MS0 predicts that the (110) tetragonal RuTi₂W surface (P4/mmm) (10.9 Å film) has a work function of 4.48 eV.

HSE06 hybrid DFT predicts that a film with its surfaces parallel to the (001) planes of indium monoselenide (InSe) (about 9 Å thick, with Ga for the outermost In) has a work function of 4.39 eV.

r2SCAN meta-GGA gives the (101̄1) rhombohedral Se₂Y₃ surface (R3̄c) (5.7 Å film) a work function of 2.95 eV.

r2SCAN meta-GGA predicts that the (001) tetragonal GeNbNi surface (I4/mmm) (6.4 Å film) has a work function of 3.72 eV.

HSE06 hybrid DFT gives the (101̄1) rhombohedral In₄PdPt₂ surface (R3̄m) (3.6 Å film) a work function of 3.93 eV.

r2SCAN+rVV10 gives a 2D sheet of SeTe₃W₂ (remark: doubtful) a work function of 4.46 eV.

DFT-LDA predicts that the (001) surface of MgRhIn2 (Cmcm) (12.6 Å film) has a work function of 3.97 eV.

DFT (PBEsol) predicts that a film with its surfaces parallel to the (110) planes of CoRu₂Sc₃ (about 9 Å thick ({110} on the underlying cubic axes)) has a work function of 4.07 eV.

r2SCAN meta-GGA gives the (001) surface of HfW2TiO8 (Immm) (3.4 Å film) a work function of 4.70 eV.

r2SCAN meta-GGA gives the (100) tetragonal GaNbZr surface (P4/nmm) (7.6 Å film) a work function of 3.67 eV.

HSE06 hybrid DFT gives the (0001) rhombohedral Au₂Ni₃Sn₂ surface (R3̄m) (13.5 Å film) (remark: doubtful) a work function of 4.68 eV.

DFT (PBEsol) gives the (110) surface of ScNi2Ga (Fm-3m) (10.5 Å film) a work function of 3.91 eV.

r2SCAN meta-GGA predicts that the (100) tetragonal Mg₃Ru surface (I4/mmm) (10.2 Å film) (remark: doubtful: the cell's symmetry or starting geometry may have kept it from a lower structure) has a work function of 3.77 eV.

r2SCAN+D3(BJ)-ATM+SOC gives the (101̄0) hexagonal In₃Ir₂Sc₃ surface (P6̄2m) (6.4 Å film) a work function of 3.70 eV.

SOGGA gives a film with its surfaces parallel to the (110) planes of AgAu₂Nb (about 8 Å thick) a work function of 4.54 eV.

r2SCAN meta-GGA gives the (001) surface of Sr4RhPt (C2/c) (8.3 Å film) a work function of 2.68 eV.